DFT results

Crystal	Case	Method	Remark	Result
non-crystalline Hf2Si2O5N2	one H2O molecule, site of lowest insertion energy in one supercell, nearest atom of the unperturbed glass 2.17 Å from its center, tightest contact H–O 1.76 Å, thermal motion neglected	r2SCAN+rVV10	a learned potential made the glass; for the intact gas, which may also react with the glass	largest harmonic wavenumber of the guest species with the host immobilized 3360 1/cm; 2nd highest harmonic vibrational wavenumber of the guest in the rigid glass 3320 1/cm; guest harm. vib. freq. (3rd highest, glass fixed) 1620 1/cm; 4th highest harmonic vibrational wavenumber of the guest in the rigid glass 850 1/cm; 5th highest harmonic vibrational wavenumber of the guest in the rigid glass 750 1/cm; 6th highest harmonic vibrational wavenumber of the guest in the rigid glass 660 1/cm
amorphous Zr2Al2O7	one Ar atom, at one cell's bottleneck, in a ring of 2 Al, 3 Zr and 5 O atoms, centred 1.29 Å from the nearest atom of the undisturbed glass, closest contact Ar to O 2.43 Å, at the transition state	r2SCAN+rVV10	a learned potential made the glass; bonds of the glass change; a lower path may be missing	largest harmonic wavenumber of the guest species with the host immobilized 340 1/cm; 2nd highest harmonic vibrational wavenumber of the guest in the rigid glass 260 1/cm
non-crystalline GeS2	one Xe atom, site of lowest insertion energy in one supercell, nearest atom of the unperturbed glass 3.34 Å from its center, tightest contact Xe–S 3.51 Å, thermal motion neglected	r2SCAN+rVV10	a learned potential made the glass	largest harmonic wavenumber of the guest species with the host immobilized 70 1/cm; 2nd highest harmonic vibrational wavenumber of the guest in the rigid glass 40 1/cm; guest harm. vib. freq. (3rd highest, glass fixed) 40 1/cm
non-crystalline GeSe2	one N2 molecule, site of lowest insertion energy in one supercell, nearest atom of the unperturbed glass 3.5 Å from its center, tightest contact N–Se 3.53 Å, thermal motion neglected	r2SCAN+rVV10	a learned potential made the glass	largest harmonic wavenumber of the guest species with the host immobilized 2490 1/cm; 2nd highest harmonic vibrational wavenumber of the guest in the rigid glass 90 1/cm; guest harm. vib. freq. (3rd highest, glass fixed) 80 1/cm; 4th highest harmonic vibrational wavenumber of the guest in the rigid glass 60 1/cm; 5th highest harmonic vibrational wavenumber of the guest in the rigid glass 60 1/cm
amorphous InGaZnO4	one N2 molecule, at one cell's lowest site, centred 1.25 Å from the nearest atom of the undisturbed glass, closest contact N to In 2.45 Å, at rest	r2SCAN+rVV10	a learned potential made the glass; bonds of the glass change	largest harmonic wavenumber of the guest species with the host immobilized 2450 1/cm; 2nd highest harmonic vibrational wavenumber of the guest in the rigid glass 350 1/cm; guest harm. vib. freq. (3rd highest, glass fixed) 280 1/cm; 4th highest harmonic vibrational wavenumber of the guest in the rigid glass 240 1/cm; 5th highest harmonic vibrational wavenumber of the guest in the rigid glass 140 1/cm; 6th highest harmonic vibrational wavenumber of the guest in the rigid glass 130 1/cm
non-crystalline WO3	one N2 molecule, guest at the saddle point, in the migration bottleneck of one glass model, centred 2.89 Å from the nearest atom before gas insertion, tightest contact N to O 3.00 Å	r2SCAN+rVV10	a learned potential made the glass; its cells are open ones, with large voids; what the saddle joins is unconfirmed; a lower path may be missing; the top is approximate, as no saddle converged	largest harmonic wavenumber of the guest species with the host immobilized 2500 1/cm; 2nd highest harmonic vibrational wavenumber of the guest in the rigid glass 110 1/cm; guest harm. vib. freq. (3rd highest, glass fixed) 90 1/cm; 4th highest harmonic vibrational wavenumber of the guest in the rigid glass 40 1/cm
amorphous TiSi2O6	one Xe atom, at one cell's lowest site, centred 3.15 Å from the nearest atom of the undisturbed glass, closest contact Xe to O 3.36 Å, at rest	r2SCAN+rVV10	a learned potential made the glass; bonds of the glass change	largest harmonic wavenumber of the guest species with the host immobilized 60 1/cm; 2nd highest harmonic vibrational wavenumber of the guest in the rigid glass 50 1/cm; guest harm. vib. freq. (3rd highest, glass fixed) 40 1/cm
non-crystalline Na2Si2O5	one H2O molecule, site of lowest insertion energy in one supercell, nearest atom of the unperturbed glass 2.34 Å from its center, tightest contact H–O 1.58 Å, thermal motion neglected	r2SCAN+rVV10	a learned potential made the glass; for the intact gas, which may also react with the glass	largest harmonic wavenumber of the guest species with the host immobilized 3120 1/cm; 2nd highest harmonic vibrational wavenumber of the guest in the rigid glass 2910 1/cm; guest harm. vib. freq. (3rd highest, glass fixed) 1590 1/cm; 4th highest harmonic vibrational wavenumber of the guest in the rigid glass 1100 1/cm; 5th highest harmonic vibrational wavenumber of the guest in the rigid glass 1020 1/cm; 6th highest harmonic vibrational wavenumber of the guest in the rigid glass 770 1/cm
B-doped silica glass with B/Si = 4/15 (simulated as Si30B8O72)	one H2O molecule, at one cell's bottleneck, in a ring of 8 Si, 2 B and 10 O atoms, centred 2.24 Å from the nearest atom of the undisturbed glass, closest contact H to O 2.07 Å, at the transition state	r2SCAN+rVV10	the glass is a bond-switching model	largest harmonic wavenumber of the guest species with the host immobilized 3840 1/cm; 2nd highest harmonic vibrational wavenumber of the guest in the rigid glass 3730 1/cm; guest harm. vib. freq. (3rd highest, glass fixed) 1610 1/cm; 4th highest harmonic vibrational wavenumber of the guest in the rigid glass 470 1/cm; 5th highest harmonic vibrational wavenumber of the guest in the rigid glass 360 1/cm; 6th highest harmonic vibrational wavenumber of the guest in the rigid glass 280 1/cm